First-principles data

| compound | case | method | remark | result |
|---|---|---|---|---|
| H atom on the mixed Al/Sc-terminated Al3Sc(111) surface bearing 4.3 N(CH3)2/nm² | slab cell with a surface area of 1.16 nm² | RPBE//rev-vdW-DF2 | the same calculation in rev-vdW-DF2 missed its lab check on clean surfaces | ΔE_f (vs. H2(g)) -0.17 eV; ΔΔE_ads vs. clean surface (positive = weaker binding) 0.13 eV |
| CHCHCC adsorbed on the Al-terminated Ni2Al3(10-11) surface | - | rev-vdW-DF2 | this method missed its lab check | formation energy relative to CH4(g) and H2(g) 4.76 eV |
| interstitial H in amorphous In-Hf oxide (In:Hf = 5:1) | mean over sites, Fermi level at the conduction band minimum, against ½H2 | r²SCAN | a learned potential made the glass; not checked against measurements | formation energy at charge +1 -0.76 eV; E_f (q = -1, hydride only at q = -1) 1.27 eV |
| interstitial O atom near the interface of a Si4O5N2 layer on Si(001) | 1.4 Å into the Si from interface 1, bonded to 2 Si at charge 0, Fermi level at the VBM of Si, against O2 molecules | HSE | one site in one model; the defect moves or rebonds away from this site; not checked against measurements | formation energy of the defect with charge q = 0 -4.04 eV |